DFT results

ωB97M-V//PBE0-D3(BJ) predicts that the gas-phase reaction Nb(OEt)5 → NbH(OEt)4 + MeCHO (remark: not checked against measurements; the saddle lies below the separated products) has a single-step enthalpy barrier at 298 K of 162.9 kJ mol⁻¹, a ΔG‡ (298 K, 1 bar), one step of 165 kJ mol⁻¹, a ΔG‡ (500 K, 1 bar), one step of 165 kJ mol⁻¹ and a ΔG‡ (700 K, 1 bar), one step of 165 kJ mol⁻¹. ωB97M-V//ωB97X-D3(BJ) predicts that the gas-phase oxygen atom transfer (OAT) reaction of CuCl with N2O forming CuOCl and N2 (remark: this method missed its lab check on activation energies; spin-contaminated) has a H(TS) − H(separated reactants) at 298 K on the singlet (S = 0) surface of 91.7 kJ mol⁻¹. CCSD(T)//PBE0-D3(BJ) gives the gas-phase reaction Zr(NMe2)3(NEtMe) → Zr(NHMe)(NMe2)3 + C2H4 (remark: not checked against measurements) a single-step enthalpy barrier at 298 K of 272.0 kJ mol⁻¹. PBE0-D3(BJ)//ωB97X-D3(BJ) predicts that the gas-phase reaction between SiH2Cl2 and atomic H yielding SiH2Cl and HCl by abstraction (remark: the same calculation in ωB97M-V missed its lab check on activation energies; part of the path wasn't followed, so the barrier may be higher) has a doublet TS enthalpy relative to isolated reactants (T = 298 K) of 39.2 kJ mol⁻¹. r2SCAN+rVV10//PBE0-D3(BJ) gives the gas-phase reaction Al(C2H5)2Cp → AlH(C2H5)Cp + C2H4 (remark: the same calculation in ωB97M-V missed its lab check on main-group barriers) a single-step activation enthalpy at 298 K of 141.8 kJ mol⁻¹. CCSD(T)//PBE0-D3(BJ) predicts that the gas-phase reaction HfCl3(NiPr2) → HfCl3(NHiPr) + propene (remark: not checked against measurements) has a single-step enthalpy barrier at 298 K of 283.7 kJ mol⁻¹. r2SCAN+rVV10//PBE0-D3(BJ) gives the gas-phase reaction AlH2(MeCp) → AlH3 + cyclo[C(CH2)CHCHCHCH] (remark: the same calculation in ωB97M-V missed its lab check on main-group barriers; the saddle lies below the separated products; a bond opens before this saddle, over an unknown barrier) a single-step activation enthalpy at 298 K of 178.4 kJ mol⁻¹. r2SCAN-D4//ωB97X-D3(BJ) gives ScCl3 + HCOOH → Sc(HCOO)Cl2 + HCl (gas-phase protonolysis) (remark: the same calculation in ωB97M-V missed its lab check on activation energies; the saddle lies below the separated products) a H(TS) − H(separated reactants) at 298 K on the singlet (S = 0) surface of -78.4 kJ mol⁻¹.